First-principles data

| Crystal | Space group | System | Method | Remark | Surface formation energy [J/m^2] | observed |
|---|---|---|---|---|---|---|
| monoclinic Ni₅Pd₂Pt₂ | No. 12 | (100) facet, thickness t = 10.4 Å | PBEsol | - | 2.35 | - |
| ScHfIr2 | P4/mmm | (110) surface, 11.0 Å film | PBEsol | - | 1.99 | - |
| hexagonal Fe | No. 191 | (112̄0) facet, thickness t = 5.7 Å | MEAM (force field) | - | 2.15 | Fe (α (bcc), Im-3m): mean surface energy = 2.2 J/m² |
| orthorhombic AsK | No. 19 | (001) facet, thickness t = 17.3 Å | PBEsol | - | 0.22 | - |
| tetragonal Cu₂Pt₂Y | No. 139 | (100) facet, thickness t = 7.5 Å | HSE12s | doubtful: it includes the strain energy of another functional's geometry | 1.45 | - |
| tetragonal ClMnO₃Sr₂ | No. 129 | (100) facet, thickness t = 7.7 Å | HSE06 | doubtful: it includes the strain energy of another functional's geometry | 0.68 | - |
| hexagonal PtSi₂Y₃Zn₃ | No. 189 | (101̄0) facet, thickness t = 11.7 Å | HSE06 | doubtful: it includes the strain energy of another functional's geometry | 1.47 | - |
| orthorhombic Br₃ClCs₂Hg | No. 71 | (100) facet, thickness t = 10.9 Å | PET-OMAD-S+D3(BJ) (machine-learned potential) | - | 0.26 | - |
| double perovskite La₂MgO₆Pt | - | (010) facet, thickness t = 8.5 Å | r2SCAN+D3(BJ)-ATM | - | 1.79 | - |
| tetragonal FePdPtV | No. 119 | (100) facet, thickness t = 7.5 Å | vdW-DF2 | doubtful: it includes the strain energy of another functional's geometry | 1.97 | - |
| tetragonal Al₅Ni₂RuTi₂ | No. 123 | (101) facet, thickness t = 11.4 Å | HISS | doubtful: it includes the strain energy of another functional's geometry | 2.51 | - |
| tetragonal Al₅CoPd₄ | No. 123 | (101) facet, thickness t = 5.8 Å | PBEsol | - | 2.01 | - |